Simulation summary

| crystal | symmetry | system | theory | remark | result |
|---|---|---|---|---|---|
| orthorhombic Au3Pd4V | Fmmm | biaxial ε∥ = -2%, (001) plane | r²SCAN | - | d_max from V to its first coordination shell 2.789 Å |
| orthorhombic V2CrCN2 | Fmmm | biaxial ε∥ = -0.5%, (001) plane | PBEsol | - | d_max from V to its first coordination shell 2.207 Å; relative change in the (001) interplanar spacing 0.308 % |
| monoclinic Ta2VTiHfC5 | Pm | biaxial ε∥ = +2.4%, (001) plane | r²SCAN | - | d_max from V to its first coordination shell 2.375 Å; relative change in the (001) interplanar spacing -1.445 % |
| orthorhombic FeV15 | Cmmm | at p = 16 GPa | r²SCAN | - | d_max from V to its first coordination shell 2.938 Å; (V − V0)/V0 -6.720 % |
| orthorhombic VTlF8 | Amm2 | - | HSE06 | - | d_max from V to its first coordination shell 1.953 Å |
| tetragonal CuPdV3 | I4mm | biaxial ε∥ = +3%, (001) plane | r²SCAN | doubtful: two programs disagree under PBEsol | d_max from V to its first coordination shell 3.113 Å |
| V2Cu | Fmmm | +1.6% biaxial strain in the (001) plane | r²SCAN | - | d_max from V to its first coordination shell 3.221 Å; relative change in the (001) interplanar spacing -1.562 % |
| monoclinic V2Zr2B3 | C2/m | biaxial ε∥ = -1%, (010) plane | r²SCAN | - | d_max from V to its first coordination shell 2.114 Å; relative change in the (010) interplanar spacing 0.630 % |
| BaV3O8 | C2/m | -1% biaxial strain in the (001) plane | r²SCAN | - | d_max from V to its first coordination shell 1.907 Å; relative change in the (001) interplanar spacing 0.711 % |
| orthorhombic VTi2HfO8 | C222 | - | r²SCAN | - | d_max from V to its first coordination shell 1.965 Å |
| monoclinic Bi3SbV4O16 | P2 | biaxial ε∥ = -0.8%, (100) plane | r²SCAN | - | d_max from V to its first coordination shell 1.806 Å; relative change in the (100) interplanar spacing 0.614 % |
| monoclinic VPrOSe2 | C2/m | biaxial ε∥ = -0.5%, (001) plane | PBEsol | - | d_max from V to its first coordination shell 2.537 Å; relative change in the (001) interplanar spacing 0.367 % |